Relaxed structures from a DFT study of Ru on Al's site in GaAlSb2 (P-4m2)

They can include metastable forms and reference structures, such as a clean host or a free molecule. Learned potentials proposed many of the starting structures, and made any amorphous part.

A periodic cell (Al11Ga12RuSb24, atomic moments summing to 0.7 μB), relaxed in r2SCAN+rVV10:
48
Lattice="-4.3383 -8.6766 -6.1288 4.3383 -8.6766 6.1288 -8.6766 4.3383 6.1288" pbc="T T T"
Ga -4.332 -8.647 -6.084
Al -6.572 -6.489 -3.048
Sb -2.154 -8.573 -1.622
Sb -2.181 -4.456 -1.617
Sb -2.157 -13.002 -1.51
Sb -6.506 -8.671 -1.54
Sb -6.539 -4.316 -1.503
Ga 0.007 -13.025 0.035
Ga -4.31 -8.654 -0.042
Ga -4.326 -4.356 -0.037
Ga -8.7 -4.315 0.051
Sb -4.335 -10.829 1.498
Sb -0.023 -10.835 1.515
Sb -8.657 -6.521 1.518
Sb -4.346 -6.507 1.514
Sb -0.002 -6.519 1.522
Sb -4.301 -2.181 1.499
Sb 0.008 -2.179 1.492
Sb 0.007 -15.169 1.653
Sb -8.689 -2.174 1.662
Al 2.155 -10.857 3.048
Al -10.836 -6.498 3.031
Ru -10.849 -2.17 3.015
Al -6.502 -10.836 3.062
Al -2.184 -10.835 3.07
Al -6.5 -6.516 3.079
Al -2.176 -6.511 3.061
Al 2.162 -6.509 3.061
Al -6.442 -2.183 3.071
Al -2.147 -2.166 3.053
Sb -6.514 -12.989 4.63
Sb -6.507 -8.689 4.63
Sb -2.186 -8.676 4.62
Sb 2.174 -8.684 4.632
Sb -6.487 -4.345 4.61
Sb -2.162 -4.335 4.588
Sb -6.506 -0.008 4.599
Ga -0.009 -8.675 6.137
Ga -8.693 -4.329 6.086
Ga -4.32 -4.348 6.131
Ga -0.003 -4.331 6.124
Ga -8.707 -0.025 6.082
Ga -4.335 -0.014 6.122
Ga -4.351 -8.706 6.179
Sb -0.039 -6.499 7.648
Sb -4.34 -6.512 7.664
Sb -4.339 -2.18 7.652
Al -2.184 -6.495 9.222
